Simulation summary

Compound	Space group	Case	Functional	Computed lowest direct bandgap [eV]
MgCdZn$_2$O$_4$	P3m1, No. 156	+1% biaxial strain in the (11-20) plane	DFT (PBEsol)	0.490
PbMgS$_2$	R3m, No. 160	at 4 GPa	HSE06@PBE	2.204